Calculated properties

Li4Cl3Br in Cmmm, -2% uniaxial strain along [100] / PET-OMAD-S (machine-learned potential) / lowest zone-center optical phonon frequency (negative if imaginary): 92.82 1/cm
Pb2SbTaS6 in C2/m / SevenNet-l3i5 (machine-learned potential) / lowest zone-center optical phonon frequency (negative if imaginary): -61.35 1/cm
Mg5Zn2O7 in I4/mmm / SevenNet-l3i5 (machine-learned potential) / lowest zone-center optical phonon frequency (negative if imaginary): 87.74 1/cm
wurtzite silicon carbide, (0001) in-plane biaxial strain of -0.75% / DFT-PBE / lowest zone-center optical phonon frequency (negative if imaginary): 255.2 1/cm
KPb2PCl2 in P-6m2, at 8 GPa / PET-MAD-S 1.6 (machine-learned potential) / lowest zone-center optical phonon frequency (negative if imaginary): 55.40 1/cm
wurtzite gallium arsenide / PET-OMat-S+D3(BJ) (machine-learned potential) / lowest zone-center optical phonon frequency (negative if imaginary): 49.33 1/cm
ordered Mg0.5Cd0.5S0.5Se0.5 in No. 156, (10-10) biaxial strain, ε∥ = -2.4%, ε⊥ = 0 / DFT-r2SCAN / lowest zone-center optical phonon frequency (negative if imaginary): 51.50 1/cm / mean high-frequency relative permittivity: 4.901 / n_avg (long-wavelength limit, mean over directions): 2.214
ScLuO3 in No. 167 / SevenNet-l3i5+D3(BJ) (machine-learned potential) / lowest zone-center optical phonon frequency (negative if imaginary): -253.1 1/cm
ZrMoN2 in P-6m2, +1% biaxial strain in the (0001) plane / DFT-PBEsol / lowest zone-center optical phonon frequency (negative if imaginary): 146.1 1/cm
CdI2-type hafnium disulfide, (0001) in-plane biaxial strain of +3% / PBE+D3(BJ) / lowest zone-center optical phonon frequency (negative if imaginary): 143.1 1/cm / mean high-frequency relative permittivity: 8.340 / n_avg (long-wavelength limit, mean over directions): 2.888 [lab value: unstrained HfS2 (CdI2 type, P-3m1): electronic permittivity = 6.2 (in the basal plane, 298 K, infrared reflectance); unstrained HfS2 (P-3m1): refractive index = 2.49]
HfSnSSe3 in No. 156 / PET-OMAD-S+D3(BJ) (machine-learned potential) / lowest zone-center optical phonon frequency (negative if imaginary): 29.32 1/cm
AgScO2 in No. 166 / DFT (LDA) / lowest zone-center optical phonon frequency (negative if imaginary): -53.41 1/cm